Bi1 Lu1 O6 Sr2 [Fm-3m, cubic] / GGA-PBEsol / mean electron mass: 0.29 m_e
Au2 Br3 Cl2 Cs3 [I4/mmm, tetragonal] / r²SCAN / mean electron mass: 0.37 m_e
As1 F2 O6 P1 Ti1 [P3m1, trigonal] / GGA-PBEsol (remark: doubtful) / mean electron mass: 1.11 m_e
Cl5 Cs1 Mg1 Rb2 [Immm, orthorhombic] / TASK / mean electron mass: 0.49 m_e